First-principles data

formula & symmetry & method & remark & result \\
\hline
RbSnH & Ama2, orthorhombic & r2SCAN & - & calculated minimum direct band gap 0.775 eV \\
MgCr2O5 & Cmcm & r2SCAN+rVV10 & doubtful: it includes the strain energy of another functional's geometry & formation energy from the elements -2.2 eV/atom \\
Au$_{2}$AgCu & Immm, orthorhombic & HSE06 & - & V/N 16 A^3/atom \\
RhPdZnGe & P4mm, tetragonal & HSE06 & doubtful: it includes the strain energy of another functional's geometry & formation energy from the elements -0.6 eV/atom \\
Y2FeZnC & P4/mmm & r2SCAN & without LO-TO splitting & top zone-centre optical mode 718 cm^-1 \\
NaCd$_{2}$GaO$_{4}$ & I-42m, tetragonal & WC & doubtful: it relaxed to a cell whose proportions differ from the given one's by over 8% & bulk modulus B 69 GPa \\
TaMoIr2 & I-4m2 & PBEsol & - & bulk modulus B 314 GPa \\
Rb$_{2}$ZnO$_{2}$ & I4/mmm, tetragonal & SevenNet-0 (machine-learned potential) & - & softest optical mode frequency at q = 0 (negative if unstable) 65.59 cm^-1 \\
AlGa$_{2}$PBi$_{2}$ & I-4m2, tetragonal & LDA & - & softest optical mode frequency at q = 0 (negative if unstable) 37.96 cm^-1 \\
Rb$_{2}$NaRhI$_{6}$ & P-3m1, trigonal & PET-MAD-S 1.6 (machine-learned potential) & - & V/N 41 A^3/atom \\
Rb$_{2}$ThAu$_{2}$Te$_{4}$ & C2/m, monoclinic & PBEsol & - & bulk modulus B 18 GPa \\
BaPtSi$_{3}$ & I4mm, tetragonal & r2SCAN+SOC & - & formation energy from the elements -0.6 eV/atom \\